Computed values

With HSE12, we obtain for the (100) face of BaAu2 (I41/amd, No. 141) (slab thickness = 8.9 Å) a DOS near E_F (about ±0.2 eV) of 0.358 states/eV per atom.
With DFT-HSE06, we obtain for the (110) face of Au2GaSb (I-42d, No. 122) (slab thickness = 8.0 Å) a DOS near E_F (about ±0.2 eV) of 0.379 states/eV per atom.
With DFT-HSE06, we obtain for the (101) face of CaNi2Cu4 (I4/mmm, No. 139) (slab thickness = 11.3 Å) an E_vac − E_F of 4.4 eV.
Calculations on the (11-20) face of Cd4HgS2Se3 (R3m, No. 160) (slab thickness = 6.4 Å) with DFT-PBEsol yield an IP of 5.6 eV.